RPBE on r²SCAN geometries gives the recoil ejection of H from the surface of rearranged form of α-cristobalite SiO2(101) with NH2 (T = 0 K, cell area A = 1.63 nm², outward recoil ⊥ surface, outermost H bound to 1 surface N) (remark: not checked against measurements) an unrelaxed removal energy of neutral H (all atoms fixed) of 5.01 eV.
PBEsol on r²SCAN geometries predicts that the recoil ejection of NH2 from the surface of Si(100)-(2×1), with one NH2 and one H on each dimer, and every NH2 on the same side of the row (center-of-mass impulse on NH2 along the outward normal, with its N atom 0.61 Å below the highest atom and 1 N-Si bond to the substrate, cell area 1.18 nm², T = 0 K) (remark: the same calculation in r2SCAN missed its lab check on differences between elements' cohesive energies) has an unrelaxed binding energy of NH2 (cost of removal as a neutral unit, all atoms fixed) of 4.24 eV.
HSE06 on r²SCAN geometries predicts that the recoil ejection of GeH2 from the surface of H-terminated Si0.5Ge0.5(100)-(2×1) (one H per dimer atom) after addition of 4.9 HCl per nm² (kick along the outward normal to the group GeH2 as a whole, which has 1 Ge-Si and 1 Ge-Ge bonds to the surface and whose Ge lies 3.36 Å below the highest atom, 1.22 nm² cell at 0 K) (remark: not checked against measurements) has an unrelaxed binding energy of GeH2 (cost of removal as a neutral unit, all atoms fixed) of 4.36 eV.
DFT-r2SCAN gives the recoil ejection of H from the surface of initially bare Cu(111), then modified (added H: 18.2 per nm²) (kick along the outward normal to the H atom, which has 3 H-Cu bonds to the surface and is outermost, 0.66 nm² cell at 0 K) (remark: this method missed its lab check on differences between elements' cohesive energies) an unrelaxed removal energy of neutral H (all atoms fixed) of 2.41 eV.
DFT-r2SCAN gives the recoil ejection of Hf from the surface of fluorinated monoclinic HfO2(001), with 7.6 bridging F per nm² (kick along the outward normal to the Hf atom, which has 4 Hf-O and 2 Hf-F bonds to the surface and lies 1.13 Å below the highest atom, 1.06 nm² cell at 0 K) (remark: not checked against measurements) an unrelaxed removal energy of neutral Hf (all atoms fixed) of 25.41 eV.